[LDA] Fe9 Ga7 (Cmmm): GBT spin-spiral twist rate = 354 ° per nm
[LDA+U] Fe1 O10 Sc1 Zn7 (R3m): GBT spin-spiral twist rate = 368 ° per nm